Calculated properties

[r2SCAN+rVV10 shifted to the HSE06 gap] U₃LiRb₃S₈ (R-3m, #166): static refractive index n(0) = 2.26, ε_inf = 5.13, refractive index at a wavelength of 589 nm = 2.64, double refraction at long wavelengths = 0.401, double refraction for 589 nm light = 0.836, threshold energy for direct absorption of 1 per micrometer = 2.40 eV
[r2SCAN shifted to the HSE06 gap] Gd4Al4O11 (P1): static refractive index n(0) = 2.13, ε_inf = 4.54, refractive index at a wavelength of 589 nm = 2.23, double refraction at long wavelengths = 0.083, double refraction for 589 nm light = 0.128, threshold energy for direct absorption of 1 per micrometer = 2.67 eV
[r2SCAN+rVV10 shifted to the HSE06 gap] Cd₅TeSe₄ (P3m1, #156): static refractive index n(0) = 2.53, ε_inf = 6.42, refractive index at a wavelength of 589 nm = 2.71, double refraction at long wavelengths = 0.016, double refraction for 589 nm light = 0.046, threshold energy for direct absorption of 1 per micrometer = 1.52 eV
[r2SCAN+U shifted to the HSE06 gap] SrFe(PO4)2 (P-1): static refractive index n(0) = 1.98, ε_inf = 3.91, refractive index at a wavelength of 589 nm = 1.69, double refraction at long wavelengths = 0.465, double refraction for 589 nm light = 0.829, threshold energy for direct absorption of 1 per micrometer = 1.35 eV
[r2SCAN shifted to the HSE06 gap] AlEu₂H₇ (C2/c, #15): static refractive index n(0) = 2.36, ε_inf = 5.55, refractive index at a wavelength of 589 nm = 3.06, double refraction at long wavelengths = 0.108, double refraction for 589 nm light = 0.536, threshold energy for direct absorption of 1 per micrometer = 2.08 eV
[r2SCAN+rVV10 shifted to the HSE06 gap] LiAg2PdBr6 (P1): static refractive index n(0) = 2.62, ε_inf = 6.87, refractive index at a wavelength of 589 nm = 2.30, double refraction at long wavelengths = 0.150, double refraction for 589 nm light = 0.697, threshold energy for direct absorption of 1 per micrometer = 1.32 eV
[r2SCAN+rVV10 shifted to the HSE06 gap] C₈H₈O₅ (P-1, #2): static refractive index n(0) = 1.67, ε_inf = 2.80, refractive index at a wavelength of 589 nm = 1.70, double refraction at long wavelengths = 0.322, double refraction for 589 nm light = 0.361, Abbe number = 30
[r2SCAN shifted to the HSE06 gap] ZnSbF₅ (C2/c, #15): static refractive index n(0) = 1.61, ε_inf = 2.61, refractive index at a wavelength of 589 nm = 1.64, double refraction at long wavelengths = 0.065, double refraction for 589 nm light = 0.069, Abbe number = 40
[r2SCAN shifted to the HSE06 gap] CaLiP (Pnma, #62): static refractive index n(0) = 2.68, ε_inf = 7.16, refractive index at a wavelength of 589 nm = 3.00, double refraction at long wavelengths = 0.029, double refraction for 589 nm light = 0.034, threshold energy for direct absorption of 1 per micrometer = 2.54 eV
[r2SCAN+rVV10 shifted to the HSE06 gap] C₁₀H₁₀MnN₄O₁₀ (P2₁/c, #14): static refractive index n(0) = 1.69, ε_inf = 2.86, refractive index at a wavelength of 589 nm = 1.72, double refraction at long wavelengths = 0.355, double refraction for 589 nm light = 0.386, Abbe number = 34
[r2SCAN shifted to the HSE06 gap] CsLi₂S₃H₃ (P2₁/m, #11): static refractive index n(0) = 1.78, ε_inf = 3.16, refractive index at a wavelength of 589 nm = 1.82, double refraction at long wavelengths = 0.060, double refraction for 589 nm light = 0.066, Abbe number = 29
[r2SCAN+rVV10 shifted to the HSE06 gap] (C₄H₄N₂)(C₄H₄O₄) (P-1, #2): static refractive index n(0) = 1.72, ε_inf = 2.95, refractive index at a wavelength of 589 nm = 1.75, double refraction at long wavelengths = 0.417, double refraction for 589 nm light = 0.460, Abbe number = 27
[r2SCAN+rVV10 shifted to the HSE06 gap] Y₂LiRbSe₄ (Cmcm, #63): static refractive index n(0) = 2.35, ε_inf = 5.53, refractive index at a wavelength of 589 nm = 2.51, double refraction at long wavelengths = 0.050, double refraction for 589 nm light = 0.075, threshold energy for direct absorption of 1 per micrometer = 2.80 eV
[r2SCAN+U+rVV10 shifted to the HSE06 gap] SrFe2I8 (C2/m): static refractive index n(0) = 2.11, ε_inf = 4.46, refractive index at a wavelength of 589 nm = 2.51, double refraction at long wavelengths = 0.128, double refraction for 589 nm light = 0.417, threshold energy for direct absorption of 1 per micrometer = 2.19 eV
[r2SCAN shifted to the HSE06 gap] Tl2MgSiS4 (I-42m): static refractive index n(0) = 2.55, ε_inf = 6.52, refractive index at a wavelength of 589 nm = 2.86, double refraction at long wavelengths = 0.133, double refraction for 589 nm light = 0.146, threshold energy for direct absorption of 1 per micrometer = 2.24 eV
[r2SCAN shifted to the HSE06 gap] InP3O9 (Cc): static refractive index n(0) = 1.58, ε_inf = 2.50, refractive index at a wavelength of 589 nm = 1.59, double refraction at long wavelengths = 0.011, double refraction for 589 nm light = 0.012, Abbe number = 77